Calculated properties

The point defect Pd_Hf in baddeleyite-type HfO2 (charge +1, spin 1/2, about C1 symmetry, nucleus: Hf with 7 O at 2.04 to 2.26 Å, 4.73 Å from the atom with the most spin) was studied in HSE06, where its net spin on the atom (in its Voronoi cell) equals 0.001 electrons.
The point defect Tc_Si in α-quartz SiO2 (net spin 2 μB at charge +1 and 1 μB at charge 0) was studied in HISS (remark: the spin is unsure; such values missed their lab check), where its relaxation energy (charge +1, from the geometry of charge 0) equals 1.25 eV, its Huang Rhys factor (charge +1, from the geometry of charge 0) equals 31, its effective phonon energy (charge +1, along the +1/0 configuration coordinate) equals 32 meV, its relaxation energy (charge 0, from the geometry of charge +1) equals 1.25 eV, its Huang Rhys factor (charge 0, from the geometry of charge +1) equals 28 and its effective phonon energy (charge 0, along the +1/0 configuration coordinate) equals 36 meV.